Computed values

When CoPtNi2Si4 [Pm] is calculated with SevenNet-l3i5 (machine-learned potential), the volume per atom is 12.8 Å³ per atom. When NiVSi [F$\bar{4}$3m] is calculated with LAK, the volume per atom is 13.9 Å³ per atom.